{"compound": "In at the bcc Mo Σ5 (310)[001] symmetric tilt GB", "system": "Mo-site substitution at the site of greatest compression, GB area per solute 0.78 nm²", "method": "r²SCAN", "remark": "this method missed its lab check", "segregation energy ΔE_seg from a bulk Mo substitutional site (negative if bound) [eV]": 0.07}